Computed values

When P on O's site in bixbyite In2O3 (space group Ia-3) (charge +3, P relaxed off the site, like an interstitial beside a vacancy) is calculated with HSE06 hybrid DFT, the P–In distance for the 3rd nearest In atom among the neighbors of P and of its initial site is 3.47 Å, the longitudinal spring constant between phosphorus and its 3rd nearest indium atom among the neighbors of its relaxed and initial positions is 0.7 eV/Å², the 4th shortest P···In contact distance among In atoms adjacent to P or to its initial position is 3.82 Å and the P–In stretching force constant for the 4th nearest In among the neighbors of P and of its initial site is 0.5 eV/Å².